First-principles data

tetragonal Rb2Cs2OIBr in I4mm
functional: DFT (PBEsol)
remark: doubtful
static dielectric constant: 8.8